| Compound | Space group | Case | Theory | Remark | Result |
|---|---|---|---|---|---|
| SnGeSi | Pmm2 | - | PBE | - | density of states within about 0.4 eV of the Fermi level 0.091 states/eV per atom |
| CrMoN2 | Cm | +2.4% biaxial strain in the (100) plane | PBEsol | doubtful: the cells may differ in a second way, such as a distortion that only some of them made, so their differences needn't come from the stated change | density of states within about 0.4 eV of the Fermi level 0.560 states/eV per atom; energy relative to the unstrained cell 20.77 meV/atom |